With r²SCAN, we obtain for a (103)-oriented CuSnIrS₄ surface (Imma, orthorhombic) (Cu termination above 2 S and, on the other side, 2 S termination above Cu, SnIr₂ and 2 S) an average surface energy of 0.73 J/m^2 and a directionally averaged mean tensile surface stress f of 0.4 N/m.
With r²SCAN, we obtain for a (001)-oriented AgCr₅S₈ surface (P2₁/m, monoclinic) (Ag termination above 2 S, from the bulk band edges) a CBM depth below vacuum of 3.94 eV.
Calculations on the (20-3) surface of SrP3 (C2/m) (ending in SrP5 over SrP, from the bulk band edges) with HSE06 yield a CBM depth below vacuum of 3.26 eV.
With r2SCAN with HSE06 band edges, we obtain for a Li dopant on a Mg site in Na₂MgSi₅O₁₂ (P2/c, monoclinic) an emission bandwidth at 300 K for electron capture by a center of charge 0 of 0.91 eV.
Calculations on an Al dopant on a Hf site in hafnium oxysulfide (HfOS) (P2₁3, cubic) with DD-RSH-CAM (remark: further charges may be stable) yield a (−1/0) defect level above the top of the valence band of 0.72 eV and a (−1/0) defect level below the bottom of the conduction band of 3.65 eV.
With r2SCAN+rVV10 with HSE06 band edges, we obtain for a Se antisite on the Sb site in BaSb₂Se₄ (P2₁/c, monoclinic) (crystallographic site 4e, x/a = 0.01, y/b = 0.51, z/c = 0.36) (remark: further charges may be stable) a (−1/+1) defect level above the top of the valence band of 0.68 eV and a (−1/+1) defect level below the bottom of the conduction band of 0.96 eV.
Calculations on a W–C defect pair (W_In–C_O) in bixbyite indium(III) oxide (Ia-3, cubic) with r²SCAN (remark: a level of C_O–W_In may be missing) yield a metastable (+3/+4) defect level above the top of the valence band of 0.42 eV, a metastable (+2/+3) defect level above the top of the valence band of 1.16 eV and a metastable (+1/+2) defect level above the top of the valence band of 0.84 eV.
Calculations on a (131)-oriented PrNiGe₂ surface (Cmcm, orthorhombic) (Ni termination above Ge) with r²SCAN yield a scalar surface stress ½ Tr f (positive if tensile) of 1.0 N/m.
With r²SCAN, we obtain for the (001) surface of Ca2Bi2O2S3 (C2/m) (ending in half a plane of S over Bi) a change in distance of the outermost S atoms from the slab midplane on relaxation of -0.23 Å.
Calculations on a native O interstitial in Sr₄Ta₂O₉ (P6₃/m, hexagonal) (in the growth limit that most favours this defect) with r2SCAN with HSE06 band edges (remark: further charges may be stable) yield a charge-state 0 formation energy (E_F at the VB maximum) of 1.42 eV, a charge-state -1 formation energy (E_F at the VB maximum) of 3.86 eV and a charge-state -2 formation energy (E_F at the VB maximum) of 6.45 eV.
Calculations on a (010)-oriented Sn(SCN)F surface (Pnma, orthorhombic) (Sn(SCN)F termination above Sn(SCN)F, from the bulk band edges) with r2SCAN+rVV10 yield a CBM depth below vacuum of 2.74 eV.
Calculations on a (001)-oriented BaRe₂O₈·H₂O surface (P-1, triclinic) (half a plane of H termination above half a plane of O, half a plane of H and 2 O, from the bulk band edges) with r²SCAN yield an E_vac − E_VBM of 7.84 eV.
Calculations on a (100) slab of copper hydroxide fluoride (Cu(OH)F) (P2₁/c, monoclinic) (H termination above F, from the bulk band edges) with HSE06 yield a CBM depth below vacuum of 2.67 eV.
Calculations on a neutral O-site vacancy in Mn₅ON₄ (Immm, orthorhombic) (O-rich) with r²SCAN yield an unrelaxed defect formation energy of 3.58 eV and a net magnetic moment change Δμ of 0.3 μ_B.
With r²SCAN, we obtain for a dilute Cr solute in BaAu2 (P6/mmm) (remark: it replaces Au; with a chemical potential of -0.87 eV for the replaced atom) a dissolution energy from the elemental solute of 0.88 eV.
Calculations on a random solid solution of Gd₂TiSnO₇ (Fd-3m, cubic) with r²SCAN yield a ΔH_f of -3.19 eV per atom.